Calculated properties

Calculations on an ordered alloy formed by replacing 1 out of every 16 Cu atoms with S in Cu in No. 225 (neutral Cu15S cell of symmetry Im-3m, in tension along [110], other stresses relaxed) with r²SCAN yield an E_strain at tensile strain ε = 1% of 0.4 meV per atom, an E_strain at tensile strain ε = 2.5% of 2.4 meV per atom, an E_strain at tensile strain ε = 5% of 8.1 meV per atom, an E_strain at tensile strain ε = 6.2% of 11.5 meV per atom, an E_strain at tensile strain ε = 7.5% of 15.2 meV per atom and an E_strain at tensile strain ε = 8.8% of 18.8 meV per atom.

Calculations on TiO2 in No. 141 (anatase structure, in shear on (010) along [100], other stresses relaxed) with r²SCAN (remark: past the first instability in r2SCAN) yield a stored elastic energy under 17.5% shear deformation of 71.9 meV per atom, a stored elastic energy under 21% shear deformation of 104.1 meV per atom, a stored elastic energy under 24.5% shear deformation of 142.4 meV per atom, a stored elastic energy under 28% shear deformation of 186.6 meV per atom, a stored elastic energy under 31.5% shear deformation of 236.2 meV per atom and a stored elastic energy under 35% shear deformation of 290.4 meV per atom.

With r²SCAN, we obtain for AlAs in No. 216 (in biaxial tension in (111), equal strains in the plane, free along its normal) a strain energy at 12% biaxial strain of 274.1 meV per atom, a strain energy at 14% biaxial strain of 355.2 meV per atom, a strain energy at 16% biaxial strain of 441.4 meV per atom, a strain energy at 18% biaxial strain of 531.3 meV per atom, a strain energy at 20% biaxial strain of 623.6 meV per atom and a strain energy at 22% biaxial strain of 717.3 meV per atom.

Calculations on Mo2C in Pbcn (ζ-Fe2N-type structure, axes a < c < b, in shear on (010) along [001], other stresses relaxed) with r²SCAN (remark: past the first instability in r2SCAN) yield a stored elastic energy under 21% shear deformation of 200.9 meV per atom and a stored elastic energy under 21.9% shear deformation of 214.5 meV per atom.

With r²SCAN, we obtain for WC in No. 187 (WC-type structure, in shear on (11-22) along [11-2-3], other stresses relaxed) a stored elastic energy under 1.4% shear deformation of 2.1 meV per atom, a stored elastic energy under 3.5% shear deformation of 12.9 meV per atom, a stored elastic energy under 7% shear deformation of 50.3 meV per atom, a stored elastic energy under 10.5% shear deformation of 110.1 meV per atom, a stored elastic energy under 14% shear deformation of 190.1 meV per atom and a stored elastic energy under 17.5% shear deformation of 287.6 meV per atom.

Calculations on Ni3Si in No. 221 (L12 structure, in tension along [100], other stresses relaxed) with r²SCAN (remark: run without spin, though a magnetic state lies lower at the highest stress; past the first instability in r2SCAN) yield an E_strain at tensile strain ε = 20% of 272.8 meV per atom, an E_strain at tensile strain ε = 22.5% of 332.7 meV per atom, an E_strain at tensile strain ε = 25% of 395.2 meV per atom, an E_strain at tensile strain ε = 27.5% of 458.8 meV per atom, an E_strain at tensile strain ε = 30% of 522.3 meV per atom and an E_strain at tensile strain ε = 32.5% of 585.5 meV per atom.

With r²SCAN, we obtain for RuSi in Pm-3m (in tension along [211], other stresses relaxed) (remark: past the first instability in r2SCAN) an E_strain at tensile strain ε = 7.5% of 47.9 meV per atom, an E_strain at tensile strain ε = 10% of 80.5 meV per atom, an E_strain at tensile strain ε = 12.5% of 117.5 meV per atom, an E_strain at tensile strain ε = 15% of 156.9 meV per atom, an E_strain at tensile strain ε = 17.5% of 197.4 meV per atom and an E_strain at tensile strain ε = 20% of 238.0 meV per atom.

Calculations on CoSi2 in No. 225 (fluorite-type structure, in shear on (110) along [1-10], other stresses relaxed) with r²SCAN yield a stored elastic energy under 1.4% shear deformation of 0.4 meV per atom, a stored elastic energy under 3.5% shear deformation of 2.4 meV per atom, a stored elastic energy under 7% shear deformation of 9.8 meV per atom, a stored elastic energy under 10.5% shear deformation of 22.3 meV per atom, a stored elastic energy under 14% shear deformation of 39.7 meV per atom and a stored elastic energy under 17.5% shear deformation of 61.8 meV per atom.

Calculations on Os in No. 194 (in shear on (0001) along [2-1-10], other stresses relaxed) with r²SCAN yield a stored elastic energy under 1.4% shear deformation of 2.4 meV per atom, a stored elastic energy under 3.5% shear deformation of 14.7 meV per atom and a stored elastic energy under 7% shear deformation of 57.2 meV per atom.

Calculations on HfN in No. 225 (in tension along [110], other stresses relaxed) with r²SCAN (remark: past the first instability in r2SCAN) yield an E_strain at tensile strain ε = 20% of 377.8 meV per atom, an E_strain at tensile strain ε = 22.5% of 453.1 meV per atom, an E_strain at tensile strain ε = 25% of 529.1 meV per atom, an E_strain at tensile strain ε = 27.5% of 605.2 meV per atom, an E_strain at tensile strain ε = 30% of 681.7 meV per atom and an E_strain at tensile strain ε = 32.5% of 758.4 meV per atom.

With r²SCAN, we obtain for an ordered alloy formed by replacing 1 out of every 16 Mo atoms with Fe in Mo in No. 229 (neutral Mo15Fe cell of symmetry Pm-3m, in tension along [100], other stresses relaxed) an E_strain at tensile strain ε = 1% of 1.7 meV per atom, an E_strain at tensile strain ε = 2.5% of 10.7 meV per atom, an E_strain at tensile strain ε = 5% of 40.3 meV per atom, an E_strain at tensile strain ε = 7.5% of 85.1 meV per atom, an E_strain at tensile strain ε = 10% of 141.2 meV per atom and an E_strain at tensile strain ε = 11.2% of 171.9 meV per atom.

Calculations on an ordered alloy with Ge on 1 of 16 Ru sites in Ru in P63/mmc (neutral Ru15Ge cell of symmetry P-6m2, in tension along [0001], other stresses relaxed) with r²SCAN (remark: run without spin, though a magnetic state lies lower at the highest stress) yield an E_strain at tensile strain ε = 11.2% of 193.2 meV per atom, an E_strain at tensile strain ε = 12.5% of 229.2 meV per atom and an E_strain at tensile strain ε = 15% of 293.2 meV per atom.